Crystal; Case; Method; Force pulling the Si back (at 7.19 fs) [eV/Å]; Force pulling the Si back (at 15.01 fs) [eV/Å]; Force pulling the Si back (at 22.51 fs) [eV/Å]; Force pulling the Si back (at 33.24 fs) [eV/Å]; Force pulling the Si back (at 45.96 fs) [eV/Å]; Force pulling the Si back (at 60.44 fs) [eV/Å]
adsorbate-free buckled-dimer Si(100)-p(2×2) surface; recoil ejection of Si from the surface, outermost silicon atom, bonded to 3 Si neighbors in the surface, launched outward along the normal with 8.431 eV, 1.18 nm² surface cell at 0 K, one trajectory; r²SCAN molecular dynamics; 2.66; 3.63; 3.42; 2.00; 1.22; 0.86